First-principles data

HSE06+D3(BJ) predicts that HfPt4S4Se6 (space group Cm, No. 8) has a theoretical smallest direct gap of 1.364 eV.
HSE06 gives SrPtH4 (space group Immm, No. 71) a lattice parameter a of 4.239 Å, a lattice parameter b of 4.962 Å, a unit-cell parameter c of 7.086 Å, a calculated density of 6.390 g/cm³, a mean nearest-neighbour distance of 1.812 Å and a shortest interatomic distance of 1.638 Å.
r2SCAN+D3(BJ)+SOC gives In2GaNSb2 (space group P3m1, No. 156) a N(E) within ~0.2 eV of E_F of 0.161 states/eV per atom.
PET-OMat-S (machine-learned potential) gives a neutral Ni antisite on the Fe site in Fe4PtNi3 (space group P4/mmm, No. 123) (32-atom cell, μ_i = μ_i(pure element)) a formation enthalpy of 0.03 eV.
GFN1-xTB (tight binding) gives CSi3 (space group Pmmn, No. 59) a N(E) within ~0.4 eV of E_F of 0.108 states/eV per atom.
vdW-DF-cx gives a Ge atom occupying an As lattice site in In3GaP2As2 (space group Fmm2, No. 42) (1 out of 8) a theoretical ε(lowest unoccupied) − ε(highest occupied) of 0.000 eV.
PBEsol+DMFT gives Nb2RuSi2 (space group P4/mbm, No. 127) a largest screened d-shell local moment in the paramagnetic phase of 0.045 μ_B, a largest unscreened (instantaneous) d-shell local moment of 1.733 μ_B and a quasiparticle mass enhancement 1/Z of 1.144.
vdW-DF predicts that Fe5Co3PdNi (space group P4mm, No. 99) has a N(E) within ~0.2 eV of E_F of 0.818 states/eV per atom, a spin polarisation near the Fermi level of -65.02 % and a largest single-site spin moment (m_max) of 2.780 μ_B.
HISS+SOC predicts that a (100)-oriented BaSrW2O8 surface (space group I-4m2, No. 119) (d_slab = 11.8 Å) has a theoretical smallest direct gap of 6.957 eV.
MACE-MPA-0 (machine-learned potential) predicts that RhNi4 (space group I4/mmm, No. 139) has a mean atomic volume of 11.7 Å^3/atom.
HSE12 gives Cd substituting for In in Mg6RhIn2 (space group P31m) (1 in 12) (remark: doubtful) a N(E) within ~0.4 eV of E_F of 0.298 states/eV per atom.
r2SCAN gives a S atom occupying a N lattice site (site 2 of 4) in In3N2P (space group P1, No. 1) (1 out of 16) (remark: doubtful) a substitutional energy of -1.18 eV.
PET-OMat-S (machine-learned potential) gives Au3Zn8 (space group C2/m) a bulk modulus of 92 GPa.
MS-B86bl gives Au substituting for Ir in Y5Ir3 (space group P63/mcm) (1 in 12) a N(E) within ~0.4 eV of E_F of 0.726 states/eV per atom.
HSE06 gives Hg substituting for Ga in AgCuInGaTe4 (space group I-4) (12.5% Hg) a theoretical widest band gap in the vicinity of the Fermi level of 0.992 eV and a theoretical ε(lowest unoccupied) − ε(highest occupied) of 0.000 eV.
r2SCAN gives Zn2TiO4 (space group Imma) a lattice parameter a of 5.892 Å, a lattice parameter b of 5.974 Å and a unit-cell parameter c of 8.631 Å.
r2SCAN-L predicts that a 2D form of PdSeS (space group P3m1, No. 156) (3-layer slab) (remark: doubtful) has a WF of 4.89 eV.
r2SCAN+D3(BJ)-ATM gives Ge substituting for Ga in AuGaS2 (space group Cc) (1 in 8) a net spin magnetisation per cell of 1 μ_B and a largest single-site spin moment (m_max) of 0.176 μ_B.
r2SCAN predicts that Pd2Au12AlIn (space group Cmmm, No. 65) (remark: doubtful: it includes the strain energy of another functional's geometry) has an E_f of -0.16 eV/atom.
r2SCAN+rVV10 gives a (10-10)-oriented TiCu3Al2 surface (space group P63/mmc, No. 194) (d_slab = 7.1 Å) a N(E) within ~0.2 eV of E_F of 0.626 states/eV per atom.
r2SCAN gives a neutral vacant Ni site (next to 4 Ag, 4 Co and 4 Ni) in Co4Ni3Ag (space group P-4m2, No. 115) (32 atoms per supercell) a N(E) within ~0.4 eV of E_F of 0.959 states/eV per atom, a spin polarisation near the Fermi level of -70.53 %, a net spin magnetisation per cell of 36.65 μ_B and a largest single-site spin moment (m_max) of 2.007 μ_B.
r2SCAN predicts that a (100)-oriented RbK2OsO4 surface (space group I-4m2, No. 119) (d_slab = 9.5 Å) has a mean nearest-neighbour distance of 2.160 Å, a distance between the top and bottom atomic planes of the slab of 8.533 Å and a shortest interatomic distance of 1.785 Å.
r2SCAN predicts that a neutral As vacancy in Pd5AuAs (space group P4/mmm) (28-atom cell, from the pure elements) has a formation enthalpy of 3.00 eV.
PBEsol predicts that AgPd3Zn2Si4 (space group C2) has a longitudinal wave velocity of the polycrystalline aggregate of 5.074 km/s, a shear sound speed (polycrystalline) of 2.434 km/s and a Debye temperature from elastic constants of 322.2 K.